Simulation summary

| compound | method | remark | enthalpic barrier at 298 K from infinitely separated reactants along the singlet reaction path [kJ mol⁻¹] |
|---|---|---|---|
| gas-phase reaction Ni(allyl)Cp + SiH₂Cl₂ → NiHCp + SiHCl₂CH₂CHCH₂ | r²SCAN-D4//ωB97X-D3(BJ) | not checked against measurements; the saddle lies below the separated products; part of the path wasn't followed, so the barrier may be higher | 83.6 |
| gas-phase protolysis Rh(C2H4)2Cp + HCOOH → Rh(C2H4)2(HCOO) + CpH | PW6B95-D3(BJ)//ωB97X-D3(BJ) | the same calculation in ωB97M-V missed its lab check on activation energies; part of the path wasn't followed, so the barrier may be higher | 107.5 |